DFT results

Calculations on Nb incorporated on the vanadium sublattice (Nb(V)) in VMo4 (R-3m, No. 166) (sublattice concentration 1/7) with DFT-PBEsol yield an electronic density of states near the Fermi level (within about 0.4 eV) of 0.565 states/eV per atom. Calculations on the (100) surface of YZnRhGe2 (I-4m2) (4.0 Å film) with DFT-r2SCAN yield a mean distance to the closest neighbouring atom of 2.550 Å, a vertical distance between the film's topmost and bottommost nuclei of 3.552 Å and a shortest interatomic contact of 2.395 Å. Calculations on ZrTe2 (C2/m, No. 12) with DFT (LDA) yield an electronic density of states near the Fermi level (within about 0.4 eV) of 0.330 states/eV per atom. With DFT-HSE06, we obtain for a neutral vacancy on the Nb sublattice (V(Nb)) (site 1 of 3) in ordered Ta0.5Nb1.5O5 (P1, No. 1) (28-site supercell, all Δμ = 0 relative to the elemental phases) a formation enthalpy of 13.2 eV. Calculations on Sr incorporated on the K sublattice (Sr(K)) in KYRuH6 (F-43m, No. 216) (sublattice concentration 1/8) with optB86b-vdW (remark: doubtful: the moment doesn't fit the electron count, so bands are partly filled on this k-mesh) yield a total spin moment per cell of 0.774 μ_B and a maximum local spin moment of 0.050 μ_B. With HISS, we obtain for In incorporated on the Pd sublattice (In(Pd)) in CaPdRuGe2 (I-4m2, No. 119) (sublattice concentration 1/5) an electronic density of states near the Fermi level (within about 0.4 eV) of 0.313 states/eV per atom. With DFT-HSE06, we obtain for CsRbLi4Sb2 (Pmm2, No. 25) a calculated max. energy gap near EF of 1.361 eV and a calculated HOMO-LUMO energy gap ΔEHL of 1.361 eV. With BEEF-vdW, we obtain for TiNb2Mo3(110) (P4/mmm, No. 123) (4.5 Å thick) an electronic density of states near the Fermi level (within about 0.2 eV) of 1.499 states/eV per atom. With r²SCAN+rVV10, we obtain for Nb2W2STe7 (P3m1, No. 156) a cell length a of 3.554 Å and a c-axis lattice parameter of 27.80 Å. Calculations on In2PbBr6 (R3, No. 146) with B1WC yield a calculated max. energy gap near EF of 2.891 eV and a calculated HOMO-LUMO energy gap ΔEHL of 2.891 eV. With r²SCAN+SOC, we obtain for Ba4CaInAl5 (P-6m2, No. 187) an electronic density of states near the Fermi level (within about 0.4 eV) of 0.551 states/eV per atom. With DFT-r2SCAN, we obtain for Ti5Se4 (I4/m) an electronic density of states near the Fermi level (within about 0.4 eV) of 0.744 states/eV per atom. With DFT-r2SCAN, we obtain for CoPd2(100) (C2/m, No. 12) (9.7 Å thick) an E_vac − EF of 4.6 eV. Calculations on N incorporated on the C sublattice (N(C)) (next to 3 Hf and 3 W) in HfWNbC3 (P3m1, No. 156) (16.7% N doping) with PBEsol+DMFT yield a maximum PM-phase persistent d-shell moment of 0.060 μ_B and a maximum instantaneous local moment of a d shell of 1.654 μ_B. Calculations on a neutral Ti antisite on the Hf site (Ti(Hf)) in Hf4TiCN4 (I4/m, No. 87) (30-atom host supercell) with DFT-HSE06 yield an electronic density of states near the Fermi level (within about 0.4 eV) of 0.279 states/eV per atom. With N12-SX, we obtain for InAl3As3Sb (P3m1, No. 156) a calculated band gap of 1.2 eV.